Calculated properties

## AgAlGeSe4 (space group I-4)
SCAN0 results
computed band gap: 3.36 eV
measured: AgAlGeSe4 (phase not stated): optical gap 2.02 eV (298 K)

## B<sub>2</sub>PAs (space group I-42d, no. 122), under uniaxial strain of -1.5% in the [110] direction
PBEsol+D3 results
volume: 12.2 Å³ per atom

## TiNbGe (space group P4/nmm)
r²SCAN results
volume: 16.3 Å³ per atom

## MnFePt<sub>2</sub> (space group I-4m2, no. 119)
PET-OMat-S (machine-learned potential) results
remark: without LO-TO splitting
highest zone-center phonon: 241 cm⁻¹

## Ca<sub>3</sub>Fe<sub>2</sub>O<sub>5</sub> (space group Immm, no. 71)
r²SCAN+rVV10 results
volume: 12.2 Å³ per atom

## Y2ScInN4 (space group P4mm), +2% biaxial strain in the (001) plane
PET-MAD-S 1.6 (machine-learned potential) results
volume: 13.8 Å³ per atom

## D022 Pd<sub>3</sub>In, 2.5 GPa
PBEsol results
density of states within about 0.2 eV of the Fermi level: 0.429 states/eV per atom
mean Fermi velocity: 6.138 10⁵ m/s

## V<sub>9</sub>Ti<sub>2</sub>Re (space group Cmmm, no. 65), (010) in-plane biaxial strain of +2%
PBEsol results
remark: without LO-TO splitting
highest zone-center phonon: 265 cm⁻¹

## VWN (space group Imma, no. 74)
BEEF-vdW results
volume: 11.5 Å³ per atom

## ZrIrPtNi (space group Pmmm)
r²SCAN+rVV10 results
formation energy: -0.79 eV per atom

## Cs2Sb2STe2Se (space group P1)
PET-OMAD-S (machine-learned potential) results
lowest optical phonon at the zone centre (negative if imaginary): 17.85 cm⁻¹

## Hf<sub>2</sub>SnSSe<sub>5</sub> (space group Cm, no. 8), +3% [010] uniaxial strain, lateral dimensions fixed
HSE06+D3(BJ) results
computed smallest direct gap: 0.832 eV
energy relative to the unstrained cell: 7.848 meV/atom
uniaxial stress, positive in tension: 3.397 GPa

## BeO (space group P6<sub>3</sub>/m, no. 176), 1.5 GPa
mBJ results
computed band gap: 9.23 eV
measured: BeO (P63mc) at ambient pressure: band gap 10.6 eV

## VP (space group I41md)
r²SCAN results
lowest optical phonon at the zone centre (negative if imaginary): 230.3 cm⁻¹

## VMo (space group P4/nmm), 4 + 4 superlattice
HSE06 results
formation energy: -0.06 eV per atom

## antiperovskite Sr<sub>3</sub>SnO (space group Pm-3m, no. 221)
optPBE-vdW results
volume: 27.7 Å³ per atom

## ordered Cd<sub>0.5</sub>Zn<sub>0.5</sub>Te (space group Pmm2, no. 25), (001) in-plane biaxial strain of +2%
PET-OMat-S (machine-learned potential) results
energy relative to the unstrained cell: 3.549 meV/atom
mean in-plane stress, positive in tension: 0.857 GPa

## In<sub>5</sub>N<sub>2</sub>PAs<sub>2</sub> (space group Imm2, no. 44)
MACE-MPA-0 (machine-learned potential) results
elastic Debye temperature: 256.1 K

## GaAl<sub>5</sub> (space group P-6m2, no. 187)
SevenNet-l3i5 (machine-learned potential) results
volume: 16.8 Å³ per atom

## ScInN2 (space group R-3m), +0.8% biaxial strain in the (0001) plane
r²SCAN results
energy relative to the unstrained cell: 1.961 meV/atom
mean in-plane stress, positive in tension: 3.544 GPa

## Pb4SiGe3 (space group P3m1)
HSE06 results
density of states within about 0.2 eV of the Fermi level: 0.063 states/eV per atom
shear modulus (Hill average): 26.79 GPa
Young's modulus (Hill average): 66.88 GPa
elastic constant C11: 83.90 GPa
elastic constant C12: 30.78 GPa
elastic constant C13: 17.81 GPa

## Al4NPSb2 (space group Pm), on the lattice of Al4NPAs2
rSCAN results
density of states within about 0.2 eV of the Fermi level: 0.095 states/eV per atom

## Ti<sub>2</sub>N<sub>2</sub>O (space group I4/mmm, no. 139)
HSE06 results
computed smallest direct gap: 2.131 eV

## Zr<sub>3</sub>Ti<sub>3</sub>Ge<sub>2</sub>As (space group P-62m, no. 189), (0001) in-plane biaxial strain of +2%
PBEsol results
remark: without LO-TO splitting
highest zone-center phonon: 302 cm⁻¹